Calculated properties

DFT-r2SCAN predicts that Cu4 Sr2 Zn5 in #12 has an average partial charge on strontium by Bader partitioning of 1.36 e, an average partial charge on copper by Bader partitioning of -0.49 e and an average partial charge on zinc by Bader partitioning of -0.15 e. DFT-r2SCAN predicts that Ce1 Ni1 Sc1 Se3 in #63 has an electric field gradient Vzz at Ni of 1.62 ×10²¹ V/m², a nickel electric field gradient (EFG) asymmetry parameter of 0.14, a Ni quadrupolar coupling magnitude of 6.35 MHz, a max. NQR freq. (Ni) of 3.18 MHz, an electric field gradient Vzz at Sc of -1.36 ×10²¹ V/m² and a scandium electric field gradient (EFG) asymmetry parameter of 0.58. DFT-HSE06 gives C10H15CuN3O4 in #2 a calculated VBM–CBM gap of 3.3 eV. DFT-r2SCAN gives Er1 Ge2 Rh2 in #139 a bulk elastic modulus of 150 GPa. DFT-r2SCAN gives the 121Sb Mössbauer parameters of Fe4 Sb12 Sc1 in #204 a Sb isomer shift δ (vs. InSb) of -0.78 mm/s, a nuclear quadrupole coupling constant of antimony of 8.06 mm/s, an electric field gradient Vzz at Sb of -18.4 ×10²¹ V/m² and an antimony electric field gradient (EFG) asymmetry parameter of 0.51. r²SCAN+U+rVV10 gives Cs3RbMn2I8 in P-3m1 an E_hull of 75 meV per atom, a mass density of 3.85 g cm⁻³ and a ΔEf with SOC of -1.309 eV/atom. DFT-r2SCAN gives SrPt3Cu2 in P6/mmm a maximum ρλ over the transport axes of 18.9 ×10⁻¹⁶ Ω m². DFT-r2SCAN gives Cu1 In12 La4 in #229 an unscreened intraband plasma energy of 3.70 eV, an energy of the lowest plasmon mode of 11.73 eV, a localized surface plasmon resonance quality factor −ε1/ε2 at 633 nm of 0.86, a solar absorptance αs (opaque) of 29 %, a visible transmittance T_vis at a film thickness of 10 nm of 24 % and an interband ε2 averaged over 800–2500 nm of 58.